Computed values

Cu2GeS3 in Imm2, no. 44, T = 300 K
functional: r2SCAN meta-GGA
lattice thermal conductivity (κ_l) along [100]: 7.6 W/m·K
phonon thermal conductivity along b: 7.2 W/m·K
lattice thermal conductivity along the c axis: 6.4 W/m·K
experimental value: Cu2GeS3 (high-temperature modification, F-43m): thermal conductivity = 1.2 W/(m K) (sample with excess S)

CoEuOS in P6_3mc, no. 186, T = 300 K
functional: r2SCAN meta-GGA
κ_lat: 8.7 W/m·K
lattice thermal conductivity κ_pure of isotopically pure material: 8.8 W/m·K
lattice thermal conductivity at a grain size of 100 nm: 4.9 W/m·K
lattice contribution to the thermal diffusivity: 4.1 mm²/s
isochoric volumetric heat capacity: 2.13 MJ/(m³ K)
heat-capacity-weighted relative anharmonic linewidth (% of phonon frequency): 1.3

Al7C3N3 in P6_3mc, no. 186, T = 600 K
functional: r2SCAN meta-GGA
lattice thermal conductivity (κ_l) along [100]: 20 W/m·K
phonon thermal conductivity along b: 20 W/m·K
lattice thermal conductivity along the c axis: 12 W/m·K

pyrochlore Pt2Y2O7, T = 600 K
functional: r2SCAN meta-GGA
κ_lat: 9.4 W/m·K
lattice thermal conductivity κ_pure of isotopically pure material: 9.4 W/m·K
lattice thermal conductivity at a grain size of 100 nm: 5.2 W/m·K
lattice contribution to the thermal diffusivity: 3.0 mm²/s
isochoric volumetric heat capacity: 3.18 MJ/(m³ K)
heat-capacity-weighted relative anharmonic linewidth (% of phonon frequency): 2.9

Mg4MnTe4S in I-4, at 300 K
functional: r2SCAN+rVV10
κ_lat: 6.8 W/m·K
lattice thermal conductivity κ_pure of isotopically pure material: 7.0 W/m·K
lattice thermal conductivity at a grain size of 100 nm: 2.6 W/m·K
lattice contribution to the thermal diffusivity: 5.4 mm²/s
isochoric volumetric heat capacity: 1.27 MJ/(m³ K)
heat-capacity-weighted relative anharmonic linewidth (% of phonon frequency): 1.1

ZrOTe in P4/nmm, at 600 K
functional: r2SCAN+rVV10
κ_lat: 4.9 W/m·K
lattice thermal conductivity κ_pure of isotopically pure material: 4.9 W/m·K
lattice thermal conductivity at a grain size of 100 nm: 3.4 W/m·K
lattice contribution to the thermal diffusivity: 2.4 mm²/s
isochoric volumetric heat capacity: 2.00 MJ/(m³ K)
heat-capacity-weighted relative anharmonic linewidth (% of phonon frequency): 3.8

MnSeO4 in Cmcm, no. 63, T = 600 K
functional: r2SCAN+U
κ_lat: 2.3 W/m·K
lattice thermal conductivity κ_pure of isotopically pure material: 2.3 W/m·K
lattice thermal conductivity at a grain size of 100 nm: 2.0 W/m·K
lattice contribution to the thermal diffusivity: 0.82 mm²/s
isochoric volumetric heat capacity: 2.85 MJ/(m³ K)
heat-capacity-weighted relative anharmonic linewidth (% of phonon frequency): 5.6

SrSiF in R-3m, no. 166, T = 300 K
functional: r2SCAN meta-GGA
lattice thermal conductivity (κ_l) along [100]: 9.7 W/m·K
phonon thermal conductivity along b: 9.7 W/m·K
lattice thermal conductivity along the c axis: 5.5 W/m·K